crystal; space group; system; functional; remark; result
α-cristobalite SiO2(101) surface with 4.9 single silanols/nm²; -; "etch step (*O)SiF3 + SF4(g) → *OSF3 + SiF4(g) (SF4 breaking the last Si-O back bond; once the site has reacted with 2 HF), periodic slab with a lateral area of 1.63 nm²"; HSE06-D3(BJ)//r²SCAN+rVV10; not checked against measurements; "ΔE_ads prior to reaction (< 0 when bound) -0.48 eV; reaction energy from separated reactants to separated products 0.20 eV; overall reaction energy at the best site identified (reactants and products both separated) -0.23 eV; reaction energy before product desorption (relative to isolated reactants) -0.03 eV"
bare Cu(111) versus methylated amorphous SiO2 (a model of SiOCH), with 2.8 Si-CH3 and 1.4 OH per nm²; -; "initial uptake of (ethylcyclopentadienyl)(pyrrolyl)ruthenium after the inhibitor (dimethylamino)trimethylsilane (100 Pa; a layer with a one-molecule gap in each cell wherever it stays, which leaves SiOCH with none), precursor supplied at 10 Pa"; transition-state theory on rev-vdW-DF2//r²SCAN+rVV10 (no better than guessing on published processes); "this method missed its lab check on sticking probabilities; first steps on ideal surfaces, not a film's selectivity; one patch of a glass that a learned potential made; the limits are for a further step that takes 1 s or no time; the slab may have a lower form; this approach missed its lab check on selectivity; uptake on Cu(111) may be too high"; "lower bound on the base-10 logarithm of the uptake rate on Cu(111) relative to SiOCH at 150 °C 3.6; lower bound on the base-10 logarithm of the uptake rate on Cu(111) relative to SiOCH at 250 °C 2.2; lower bound on the base-10 logarithm of the uptake rate on Cu(111) relative to SiOCH at 350 °C 1.4; orders of magnitude by which uptake on Cu(111) is faster than on SiOCH at 150 °C, upper limit 12.8; orders of magnitude by which uptake on Cu(111) is faster than on SiOCH at 250 °C, upper limit 4.7; orders of magnitude by which uptake on Cu(111) is faster than on SiOCH at 350 °C, upper limit 3.4"
Al3Sc; Pm-3m; dissolved Cr, rich limits set by the pure elements or spontaneous vacancies, ignoring other compounds; optB86b-vdW on r²SCAN geometries; the same calculation in r2SCAN missed its lab check; "Al-rich equilibrium activation enthalpy of diffusion via V_Al, with its most stable site as the zero of energy 3.48 eV; equilibrium activation energy for diffusion by the Al vacancy mechanism, relative to its most stable site (Sc-rich limit) 2.09 eV"
wurtzite AlN with 8.33% B on the cation sublattice, the B atoms filling neighboring basal planes in turn; -; fully relaxed Al44B4N48 supercell; r²SCAN+rVV10; this method missed its lab check; "ion-clamped dielectric constant perpendicular to c 4.28; ε_zz^∞ (z ∥ c) 4.43"
clean Cu(111); -; "reaction HfI4 → HfI3* + I* at a full inhibitor layer of butanethiol (bound by BuSH → C4H9S* + ½ H2; 6.1 per nm²), less one molecule per cell,, lateral cell area: 1.48 nm²"; optB88-vdW//r²SCAN+rVV10; "not checked against measurements; includes a rearrangement of the surface; the inhibitors move aside, over an unknown barrier; the top may be a constrained point on the way into the layer"; "E_TS − E(separated reactants) 0.42 eV; transition-state destabilization by the inhibitor (positive if raised), inhibited minus uninhibited surface at their respective best sites 2.39 eV"
amorphous In-Zn-O with In:Zn = 1:1; -; "In atom (bonded to 6 O; 3.80 Å from the defect) at an O vacancy (charge +2; the missing O was bonded to 3 In and 1 Zn; nearest metals Zn at 2.1 Å, In at 2.2 Å, In at 2.5 Å, In at 2.7 Å and Zn at 3.4 Å)"; DFT-r2SCAN; "not checked against measurements; a learned potential made the glass; without the cell's charged background, about 0.2 eV higher per unit of positive charge; with the core hole its sign may differ"; "initial-state In 1s core-level binding energy shift relative to the In average in the defect-free film -0.32 eV; initial-state indium 1s core-electron binding energy minus that of the same atom without the defect -0.05 eV"
gas-phase reaction GeF3 → GeF2 + F; -; -; PBE0-D3(BJ); -; "bond dissociation enthalpy at 298 K 280.7 kJ mol⁻¹; entropy of reaction at 298 K and 1 bar 130 J/(mol K)"
a free-standing (001) film of 3 cation layers cut from polar orthorhombic (Pca21) ZrO2; -; polar axis c, with 1 × (OH⁻ added on the positive face and H⁺ added on the negative face) per 27 Å² cell; one-shot HSE06 on r²SCAN+rVV10 orbitals and geometries; not checked against measurements; "specific surface energy (mean of both faces, relative to the crystal and free H2O at 0 K) 1.16 J/m^2; energy with respect to the bulk monoclinic (P21/c) phase and isolated H2O at 0 K 706.2 meV per cation; relative energy of the parent bulk polymorph, referenced to bulk monoclinic P21/c 62.4 meV per cation"
cleavage of the Ge–Si bond by aqueous HF2⁻ in the Ge(SiH3)3-SiH3 cluster model of SiGe; -; 3 extra explicit H2O, [etchant] = 1 M, direct route, no adduct; r²SCAN-D4/SMD//B3LYP-D4; "this method missed its lab check; the change with temperature is unreliable; ωB97M-V's barriers for Ge and SiGe are far above those from measured etch rates"; log10(k_Eyring/s⁻¹) per bond at 80 °C with 1 mol/L etchant -14.7
2-atom Ti cluster on bare TiN(111), ending in Ti; -; lowest total energy among the structures sampled, no cluster-surface reaction; r²SCAN+rVV10; "this method missed its lab check; the program warned about an electronic state; the slab's magnetism may be an artefact"; "−E_form per atom of the adsorbed cluster, relative to isolated adatoms (positive = stable) -0.08 eV; detachment energy of one atom to an isolated adatom -0.16 eV; excess energy per atom relative to the bulk metal 0.54 eV; cohesive energy per atom of the adsorbed cluster, including its bonding to the surface, vs. free atoms (positive = bound) 4.34 eV"
CH3CH2CH2C–ScSi(010) adsorption system (scandium/silicon surface termination, Miller indices in the c < a < b setting); -; -; RPBE//rev-vdW-DF2; "the same calculation in rev-vdW-DF2 missed its lab check; the program warned about an electronic state"; energy of formation from CH4(g) and H2(g) 4.36 eV
the reaction Zn(C2H5)* + WF6* → Zn(C2H5)F* + WF5* on W(110); -; -; optB88-vdW//rev-vdW-DF2; "this method puts whole depositions too far uphill; an adsorbed state has a lower form, perhaps behind a barrier; an adsorbate has partly split"; reaction energy relative to isolated adsorbed species, without coadsorbate interactions -1.70 eV
Cl dopant at the O site of amorphous In-Ga-O with cation ratio In:Ga = 1:5; -; O site with bonds to Ga (1.85, 1.86 Å) and In (2.18 Å) before defect formation, ε_F at the CBM, μ = ½E(Cl2) and ½E(O2); DD-PBE0; "a learned potential made the glass; not checked against measurements; one site in one model; includes a lasting rearrangement of the glass"; energy required to form the defect in charge state -1 2.98 eV
germanium (Ge); -; Rh on a lattice site (RhGe), q = -1; HSE06 (partly with r²SCAN force constants) + T-matrix; "not checked against measurements; rough, as its electronic state depends on the k-points; rough, as an atom is too loosely held to be harmonic; the force constants are rough"; resonance frequency for phonon scattering 0.70 THz
clean RuAl(110); -; B atom (bonded to 3 F, and to 2 Ru of the surface) of intact adsorbed BF3, coverage 1.00 × 10¹⁴ cm⁻²; r²SCAN ΔSCF on r²SCAN+rVV10 geometries; not checked against measurements; "B 1s binding energy shift relative to B bonded to 3 F in gas-phase BF3, with the work function of the adsorbate-free surface added -5.38 eV; B 1s BE shift due to initial-state effects, relative to B with bonds to 3 F in BF3 vapor, with the adsorbate-free surface's WF added -0.42 eV; core-hole screening part of ΔE_B(B 1s) relative to B coordinated by 3 F in BF3(g), with the adsorbate-free work function Φ added -4.96 eV"
solid Zr(C8H11)2Cl2 (C8H11 has SMILES Cc1c[c-](C)cc1C); -; molecular solid, space group: C2/c, formula units per primitive cell: 2; rev-vdW-DF2; "this method missed its lab check on differences between like compounds; this functional's sublimation energies depend on the pseudopotentials"; "electronic sublimation energy (no vibrational corrections) 138.2 kJ mol⁻¹; estimated sublimation enthalpy ΔH_sub at 298 K (static ΔE_sub − 2RT) 133.2 kJ mol⁻¹; negative of the intermolecular contribution to the lattice energy (−U_inter) 148.3 kJ mol⁻¹; energy change on relaxing an isolated molecule from its crystal geometry -10.1 kJ mol⁻¹"